{"formula": "a-Al₃O₃N", "case": "reaction Al-O + H2 → Al-H + H-O of one molecule with one Al-O bond, at one 1.78 Å bond picked for a low product, with the attacked Al bonded to 4 O and 1 N, and the leaving O to 3 Al at angles of 131° and 134° to the bond, in the product", "xc": "r2SCAN+rVV10", "remark": "a learned potential made the glass; other bonds change too; the attacked bond doesn't fully break", "Al–O distance for the scissile bond (attacked to departing atom) [Å]": 1.96, "Al(attacked)–H(attacking, from the molecule) distance [Å]": 1.79, "d(H_attacking–H_transferred) [Å]": 3.37, "interatomic distance between the departing O and the migrating H [Å]": 0.99}
{"formula": "a-Al₂SiO₅", "case": "reaction Al-O + NH3 → Al-NH2 + H-O of one molecule with one Al-O bond, encounter complex at a typical 1.8 Å bond, attacked Al 4-fold coordinated by O, leaving O bound to 1 Si and 2 Al at 92° and 138° to the bond", "xc": "r2SCAN+rVV10", "remark": "a learned potential made the glass; other bonds change too", "Al–O distance for the scissile bond (attacked to departing atom) [Å]": 1.88, "Al–N distance (attacked atom to the molecule's N) [Å]": 2.09, "distance between the N of the molecule and the transferred H [Å]": 1.03, "interatomic distance between the departing O and the migrating H [Å]": 2.57}